clean (001)-oriented C54 TiSi<sub>2</sub> surface, surface Ti atom (bonded to 7 Si, and to N of the adsorbate; 0.1 Å below the adsorbate-free surface's top heavy atom) beside intact adsorbed NH, 0.64 nm⁻² coverage by PBEsol ΔSCF on r²SCAN+rVV10 geometries (remark: its lab check passed, but had no case like this; the thin slab distorts; the surface is metastable, as it has a lower form) -> E<sub>B</sub>(Ti 2p3/2) − E<sub>B</sub>(substrate Ti 2p3/2) 0.37 eV
hydroxylated bixbyite Y2O3(111), with 3.1 bridging OH per nm², Ti atom (in Cl3Ti; bonded to 3 Cl, and to 2 O of the surface) of the adsorbed product of the step O-H* + TiCl4 → O-TiCl3* + HCl, coverage 0.52 per nm² by PBEsol ΔSCF on r²SCAN+rVV10 geometries (remark: not checked against measurements; the product may have lower forms; less sure, as electrons probably drifted into a level that the hole pulls down; less sure for a transition metal in a compound) -> shift in Ti 2p3/2 core ionisation energy relative to titanium attached to 4 Cl in TiCl<sub>4</sub> gas -4.05 eV
clean (111) surface of rhodium, Ti atom (bonded to 4 I, and to 4 Rh of the surface) of intact adsorbed TiI4, 1.01 nm⁻² coverage by r²SCAN ΔSCF on r²SCAN+rVV10 geometries (remark: not checked against measurements; partly dissociated, with a bond stretched by over 18%; at best metastable, as a reacted form is lower; less sure for a transition metal in a compound) -> core-level Ti 2p3/2 binding-energy shift (relative to Ti bonded to 4 I in gaseous titanium tetraiodide, after adding the adsorbate-free surface's work function) -3.53 eV, initial-state part of the Ti 2p3/2 shift (relative to Ti bonded to 4 I in gaseous titanium tetraiodide, after adding the adsorbate-free surface's work function) -0.93 eV, final-state (screening) part of the Ti 2p3/2 shift (relative to Ti bonded to 4 I in gaseous titanium tetraiodide, after adding the adsorbate-free surface's work function) -2.60 eV
TiN(111) with a full NH adlayer extending the nitrogen sublattice, surface Ti atom (bonded to 3 N, and to F of the adsorbate; 0.7 Å above the adsorbate-free surface's top heavy atom) beside adsorbed atomic F, 1.08 nm⁻² coverage by PBEsol ΔSCF on r²SCAN+rVV10 geometries (remark: its lab check passed, but had no case like this; an idealized termination; a bond of the surface opens) -> E<sub>B</sub>(Ti 2p3/2) − E<sub>B</sub>(substrate Ti 2p3/2) 0.93 eV
clean (110) surface of molybdenum, Ti atom (in I3Ti; bonded to 3 I, and to 4 Mo of the surface) of reacted TiI4 (split into I3Ti (on Mo) and I (on Mo)), 0.89 nm⁻² coverage by r²SCAN ΔSCF on r²SCAN+rVV10 geometries (remark: not checked against measurements; other products may be lower; less sure for a transition metal in a compound) -> core-level Ti 2p3/2 binding-energy shift (relative to Ti bonded to 4 I in gaseous titanium tetraiodide, after adding the adsorbate-free surface's work function) -4.82 eV, initial-state part of the Ti 2p3/2 shift (relative to Ti bonded to 4 I in gaseous titanium tetraiodide, after adding the adsorbate-free surface's work function) -2.12 eV, final-state (screening) part of the Ti 2p3/2 shift (relative to Ti bonded to 4 I in gaseous titanium tetraiodide, after adding the adsorbate-free surface's work function) -2.70 eV
TiO<sub>2</sub>(101) (anatase, clean surface), surface Ti atom (bonded to 5 O, and to O of the adsorbate; 0.7 Å below the adsorbate-free surface's top heavy atom) beside intact adsorbed acetic acid, 0.86 nm⁻² coverage by r²SCAN ΔSCF on r²SCAN+rVV10 geometries (remark: less sure for a transition metal in a compound) -> E<sub>B</sub>(Ti 2p3/2) − E<sub>B</sub>(substrate Ti 2p3/2) 0.15 eV, initial-state contribution to the Ti 2p3/2 core-level shift relative to the substrate peak -0.03 eV, final-state component of the Ti 2p3/2 CLS (referenced to the substrate line) 0.18 eV
(NH<sub>2</sub> + H)/AlN(10-10) (one Al-NH<sub>2</sub> bond per top Al, one N-H bond per top N), Ti atom (bonded to 4 Cl, and to 2 N of the surface) of intact adsorbed TiCl4, 1.08 nm⁻² coverage by HSE06 ΔSCF on r²SCAN+rVV10 geometries (remark: not checked against measurements; less sure, as electrons probably drifted into a level that the hole pulls down; less sure for a transition metal in a compound) -> shift in Ti 2p3/2 core ionisation energy relative to titanium attached to 4 Cl in TiCl<sub>4</sub> gas -3.31 eV
bare GaAs(110) surface, Ti atom (in C6H18N3Ti; bonded to 3 N, and to As of the surface) of the adsorbed product of the step Ti(NMe2)4 → Ti(NMe2)3* + NMe2*, 0.74 nm⁻² coverage by PBEsol ΔSCF on r²SCAN+rVV10 geometries (remark: not checked against measurements; the product may have lower forms; less sure, as electrons probably drifted into a level that the hole pulls down; less sure for a transition metal in a compound) -> core-level Ti 2p3/2 binding-energy shift (relative to Ti bonded to 4 N in gaseous Ti(NMe2)4) 0.09 eV
α-cristobalite SiO<sub>2</sub>(101) with 4.9 Q³ silanols/nm², Ti atom (in C9H17N2O3Ti; bonded to 2 N and C, and to O of the surface) of the adsorbed product of the step O-Ti(C5H5)(NMe2)2* + O3 → O-Ti(NMe2)2(C5H5O3)* (earlier: TiCp(NMe2)3 binds at O-H and loses NMe2 as HNMe2), 0.61 nm⁻² coverage by r²SCAN ΔSCF on r²SCAN+rVV10 geometries (remark: not checked against measurements; the product may have lower forms; less sure for a transition metal in a compound) -> core-level Ti 2p3/2 binding-energy shift (relative to Ti bonded to 3 N and 5 C in gaseous TiCp(NMe2)3) 1.24 eV, initial-state part of the Ti 2p3/2 shift (relative to Ti bonded to 3 N and 5 C in gaseous TiCp(NMe2)3) 1.50 eV, final-state (screening) part of the Ti 2p3/2 shift (relative to Ti bonded to 3 N and 5 C in gaseous TiCp(NMe2)3) -0.26 eV
OH/H-terminated Ge(100)-(2×1) (one of each per dimer, all OH on the same side of the dimer row), Ti atom (in C6H18N3Ti; bonded to 3 N, and to O of the surface) of the adsorbed product of the step O-H* + Ti(NMe2)4 → O-Ti(NMe2)3* + HNMe2, 0.78 nm⁻² coverage by r²SCAN ΔSCF on r²SCAN+rVV10 geometries (remark: not checked against measurements; the product may have lower forms; less sure, as electrons probably drifted into a level that the hole pulls down; less sure for a transition metal in a compound) -> core-level Ti 2p3/2 binding-energy shift (relative to Ti bonded to 4 N in gaseous Ti(NMe2)4) -0.21 eV, final-state (screening) part of the Ti 2p3/2 shift (relative to Ti bonded to 4 N in gaseous Ti(NMe2)4) -1.16 eV